Computed values

[r²SCAN] CdYSi (space group P-62m, hexagonal): phonon contribution to the basal-plane electrical resistivity at 300 K = 102.7 uOhm cm, c-axis ρ_e-ph at 300 K = 91.88 uOhm cm, electron-phonon interaction constant lambda = 0.775, electron mean free path at 300 K = 2.299 nm
[r²SCAN] AuCuBa2 (space group R3m, rhombohedral), in the unit cell of Ba2CuZn: phonon contribution to the basal-plane electrical resistivity at 300 K = 35.45 uOhm cm, c-axis ρ_e-ph at 300 K = 32.99 uOhm cm, electron-phonon interaction constant lambda = 0.176, electron mean free path at 300 K = 10.73 nm
[GGA-PBEsol] YMg6Ca (space group P4/mmm, tetragonal): phonon contribution to the basal-plane electrical resistivity at 300 K = 19.57 uOhm cm, c-axis ρ_e-ph at 300 K = 16.01 uOhm cm, electron-phonon interaction constant lambda = 0.323, electron mean free path at 300 K = 7.661 nm
[GGA-PBEsol] InAgHf (space group P6_3/mmc, hexagonal), in the unit cell of HfPdIn: phonon contribution to the basal-plane electrical resistivity at 300 K = 58.78 uOhm cm, c-axis ρ_e-ph at 300 K = 9.278 uOhm cm, electron-phonon interaction constant lambda = 0.459, electron mean free path at 300 K = 5.235 nm
[GGA-PBEsol] Pt3Pd5 (space group R-3m), on the lattice of Pt3Ag5: phonon contribution to the basal-plane electrical resistivity at 300 K = 13.97 uOhm cm, c-axis ρ_e-ph at 300 K = 15.99 uOhm cm, electron-phonon interaction constant lambda = 0.449, electron mean free path at 300 K = 4.472 nm
[r²SCAN] Ag5Ti (space group P-62m, hexagonal), in the unit cell of ScAg5: phonon contribution to the basal-plane electrical resistivity at 300 K = 31.39 uOhm cm, c-axis ρ_e-ph at 300 K = 38.58 uOhm cm, electron-phonon interaction constant lambda = 0.471, electron mean free path at 300 K = 4.373 nm
[r²SCAN] SrMgCuSi2 (space group I-4m2): phonon contribution to the basal-plane electrical resistivity at 300 K = 11.81 uOhm cm, c-axis ρ_e-ph at 300 K = 13.74 uOhm cm, electron-phonon interaction constant lambda = 0.203, electron mean free path at 300 K = 17.54 nm
[r²SCAN] AlNb2N (space group P6_3/mmc, hexagonal): phonon contribution to the basal-plane electrical resistivity at 300 K = 31.48 uOhm cm, c-axis ρ_e-ph at 300 K = 38.19 uOhm cm, electron-phonon interaction constant lambda = 0.336, electron mean free path at 300 K = 7.306 nm